First-principles data

We ran LDA (VWN) on Sr2HgGe (space group P4/mmm) (P4/mmm ordering, 33% unlike pairs) (remark: doubtful: it includes the strain energy of another functional's geometry) and found that its energy relative to the Fm-3m ordering is 62.37 meV atom⁻¹.